Computed values

* (001)-oriented Zr4N5 surface (C2/m), film thickness 13.6 Å: DFT-r2SCAN surface energy 1.4 J/m²
* (101)-oriented ZnAl2Se4 surface (I-42m), film thickness 9.7 Å: BLYP (remark: doubtful: it includes the strain energy of another functional's geometry) surface energy 0.4 J/m²
* (010)-oriented NbW4Mo surface (Amm2), film thickness 7.9 Å: DFT-HSE06 (remark: doubtful: it includes the strain energy of another functional's geometry) surface energy 4.1 J/m²
* (100)-oriented TiAl3-type VPd3 surface, film thickness 3.8 Å: DFT-PBEsol (remark: not the ground state) surface energy 2.1 J/m²
* (110)-oriented KInSe surface (Cmcm), film thickness 11.8 Å: DFT-PBEsol surface energy 0.5 J/m²
* (110)-oriented MgCdSSe surface (P4/mmm), film thickness 16.3 Å: r2SCAN+SOC (remark: doubtful: it includes the strain energy of another functional's geometry) surface energy 0.3 J/m²
* (001)-oriented PdAu2Zn6 surface (C2/m), film thickness 7.8 Å: DFT-PBEsol surface energy 1.2 J/m²
* (110)-oriented Mn5Si surface (P4/mmm), film thickness 5.8 Å: DFT-r2SCAN (remark: doubtful) surface energy 1.3 J/m²
* (11-20)-oriented InGa4N2As3 surface (R3m), film thickness 7.4 Å: SevenNet-0 (machine-learned potential) surface energy 0.0 J/m²
* (11-20)-oriented CuGe surface (P63/mmc), film thickness 11.3 Å: HSEsol+SOC (remark: doubtful: it includes the strain energy of another functional's geometry) surface energy 1.1 J/m²
* (001)-oriented NbMn4P2 surface (P42/mnm), film thickness 9.0 Å: DFT-PBEsol surface energy 3.0 J/m²
* Co4PtNi8 (C2/m), (001) surface, 10.2 Å film: DFT-HSE06 (remark: doubtful: it includes the strain energy of another functional's geometry) surface energy 1.8 J/m²
* (100)-oriented Sc2NiIn2Sn4 surface (Cmmm), film thickness 8.5 Å: DFT-HSE06 (remark: doubtful: it includes the strain energy of another functional's geometry) surface energy 1.0 J/m²
* (110)-oriented Rh2CoSe6 surface (C2/m), film thickness 14.3 Å: DFT-r2SCAN surface energy 1.1 J/m²
* (10-11)-oriented MgCu6Zn6 surface (P6/mmm), film thickness 11.4 Å: DFT-r2SCAN surface energy 1.4 J/m²
* La2PtSn2 (C2/m), (010) surface, 7.0 Å film: DFT-r2SCAN surface energy 1.2 J/m²
* (010)-oriented Ag2CdSiSeTe3 surface (Cm), film thickness 13.1 Å: DFT-r2SCAN surface energy 0.4 J/m²
* (110)-oriented Ir3PtGa4 surface (P4/mmm), film thickness 4.1 Å: HISS (remark: doubtful: it includes the strain energy of another functional's geometry) surface energy 2.0 J/m²
* Tl2HgBr4 (C2/m), (100) surface, 11.8 Å film: DFT-HSE06 surface energy 0.1 J/m²
* (001)-oriented ScHf4N4 surface (I4/m), film thickness 9.0 Å: DFT-r2SCAN surface energy 1.7 J/m²
* (10-11)-oriented PtAg surface (R-3m), film thickness 4.8 Å: HSEsol (remark: doubtful: it includes the strain energy of another functional's geometry) surface energy 1.6 J/m²
* InBP2 (P3m1), (11-20) surface, 3.6 Å film: DFT-HSE06 (remark: doubtful: it includes the strain energy of another functional's geometry) surface energy 0.0 J/m²
* (100)-oriented LaScTiIr2 surface (I-4m2), film thickness 6.4 Å: vdW-DF (remark: doubtful: it includes the strain energy of another functional's geometry) surface energy 1.5 J/m²
* (100)-oriented CaNiSb2 surface (P4/nmm), film thickness 10.8 Å: mBEEF (remark: doubtful: it includes the strain energy of another functional's geometry) surface energy 0.8 J/m²